DFT results

formula; symmetry; case; theory; remark; lattice thermal conductivity along the a axis within a single 100 nm grain [W m⁻¹ K⁻¹]; lattice thermal conductivity κ_L of an individual 100 nm crystallite along the b axis [W m⁻¹ K⁻¹]; c-axis κ_ph within one 100 nm crystallite [W m⁻¹ K⁻¹]
neodymium diselenide; P21/c; at 300 K; r2SCAN+rVV10; -; 1.8; 2.0; 1.8
SnZn2GeAs4; I-4; at 600 K; r²SCAN; -; 3.8; 3.8; 3.7
InNiAgF6; P-31c; at 300 K; r2SCAN+U; -; 1.6; 1.6; 0.85
kyanite-type Al2GeO5; P-1; at 300 K; r²SCAN; -; 11; 8.7; 10
WTiCrO6; P42nm; at 600 K; r2SCAN+U; -; 3.5; 3.5; 3.4
CrPSeS3; C2/m; at 600 K; r2SCAN+rVV10; -; 4.2; 3.2; 0.53
La3NiGaS7; P63; at 300 K; r²SCAN; -; 1.0; 1.0; 1.7
Sc3YO6; P21/m; at 300 K; r²SCAN; -; 3.6; 7.6; 4.2
CaGe4O9; C2; at 300 K; r²SCAN; -; 3.1; 2.2; 5.7
GaScMnS4; Pnma; at 600 K; r²SCAN; -; 1.1; 1.4; 1.5
BeB2C2; Pmmn; at 600 K; r²SCAN; -; 46; 9.5; 44
Sr3LaRhO6; R-3c; at 600 K; r²SCAN; -; 1.5; 1.5; 2.3
CrTeSe4; P2/m; at 300 K; r2SCAN+rVV10; "metallic, and in good metals electrons carry most of the heat; the lattice part leaves out scattering by electrons, so may be too high"; 0.83; 8.4; 6.0
ZrMgN2; R-3m; at 300 K; r²SCAN; -; 12; 12; 5.8
molybdenum trioxide; Pna21; at 300 K; r²SCAN; -; 3.5; 3.2; 6.0
NiZnMgF6; P-31c; at 300 K; r2SCAN+U; -; 4.8; 4.8; 4.4
Sc2GeO5; C2/c; at 600 K; r²SCAN; -; 3.8; 3.4; 3.6
SrMg(SO4)2; R-3; at 300 K; r²SCAN; -; 2.1; 2.1; 1.3
AlAgBa2S4; P21/c; at 300 K; r2SCAN+rVV10; -; 0.77; 0.59; 0.67
CuSrBaO3; C2/m; at 300 K; r²SCAN; -; 3.2; 4.5; 3.0
BiInNi2Zr2; I-42d; at 600 K; r²SCAN; -; 3.8; 3.8; 2.9
NbNdNaKO5; P4/nmm; at 300 K; r²SCAN; -; 2.4; 2.4; 1.5
SnCaBaSb2; Cmc21; at 300 K; r2SCAN+rVV10; -; 0.72; 0.46; 0.60
Ca2P2S6; P21/c; at 300 K; r²SCAN; -; 1.1; 1.1; 1.1